First-principles data

crystal  symmetry  system  theory  remark  result
monoclinic ordered Mg0.2Zn0.8O  C2/m, monoclinic  -  r²SCAN+D4  -  electron band mass 0.25 m_0
zinc-blende GaAs  F-43m  +1% biaxial strain in the (110) plane  Tersoff (force field)  -  frequency of the lowest Γ-point optical mode (negative values denote imaginary frequencies) 342.1 1/cm
trigonal V2NbN3  P-3m1, trigonal  at the lattice parameters of Ti2NbN3  r2SCAN  -  calculated band gap 0.00 eV
hcp magnesium  P63/mmc, hexagonal  external pressure of 8 GPa  SCAN  -  mean density of states in a window of roughly ±0.2 eV centred on E_F 0.344 states/eV per atom
rhombohedral ordered In0.5Ga0.5P0.5As0.5  R3m, rhombohedral  -1.5% biaxial strain parallel to (0001)  MACE-MPA-0 (machine-learned potential)  without LO-TO splitting  highest optical phonon frequency at Γ 334 1/cm
cubic PdAu2Sn  Fm-3m, cubic  -  LDA  -  mean density of states in a window of roughly ±0.2 eV centred on E_F 0.498 states/eV per atom; mean magnitude of the group velocity on the Fermi surface 7.034 10⁵ m/s
trigonal Fe6SnGe2Si3  P3m1, trigonal  -  PBE  -  magnetic moment per atom 0.56 μB/atom
orthorhombic Ti2Ta2NbVC6  Amm2, orthorhombic  uniaxial [001] strain of -4.5%, laterally clamped  r2SCAN  -  calculated band gap 0.00 eV
orthorhombic SrFePt  Imma, orthorhombic  -  PBEsol  -  mean density of states in a window of roughly ±0.2 eV centred on E_F 0.784 states/eV per atom; spin polarisation in the vicinity of the Fermi level -50.98 %; maximum local spin moment 2.627 Bohr magnetons
trigonal BeZnSeTe  P3m1, trigonal  -  WC  -  electron band mass 0.19 m_0
monoclinic ordered Ge0.75Si0.25O2  C2/m, monoclinic  -  PBE  -  mean bond length between the Ge site and its 6 nearest neighbours 1.909 Å
trigonal zirconium ditelluride  P-3m1, trigonal  -  LDA  -  mean density of states in a window of roughly ±0.2 eV centred on E_F 0.344 states/eV per atom; mean magnitude of the group velocity on the Fermi surface 5.354 10⁵ m/s
monoclinic GeSi2O6  C2, monoclinic  uniaxial strain ε = -2.4% along [001]  PET-OMAD-S+D3(BJ) (machine-learned potential)  -  volume per atom 12.4 A^3/atom
chalcopyrite MgSiN2  I-42d  -2.4% biaxial strain in the (001) plane  LDA  -  strain energy per atom 6.798 meV/atom; average in-plane normal stress (+ tensile, − compressive) -4.486 GPa
cubic titanium disilicide  Fm-3m, cubic  -  MACE-MPA-0 (machine-learned potential)  without LO-TO splitting  highest optical phonon frequency at Γ 286 1/cm
tetragonal ordered Hf0.5Zr0.5SiS4  I-4m2, tetragonal  -  PBE  -  formation energy per atom -1.02 eV/atom